First-principles data

Rh2La in No. 141
functional: r²SCAN
computed energy band gap: 0.0 eV
lab value: Rh2La (Fd-3m): band gap = 0 eV (a metal, no gap)

VMgYO4F2 in No. 2, spin-unpolarized
functional: r²SCAN
formation energy from the elements: -3.4 eV/atom

MoS in No. 12
functional: r2SCAN+rVV10
computed energy band gap: 0.0 eV

Ba6Tc5O18 in R-3m
functional: PBEsol
D_calc: 7.02 g cm⁻³
formation energy with respect to competing phases: -1 meV per atom
DOS at the Fermi level: 0.37 per eV per atom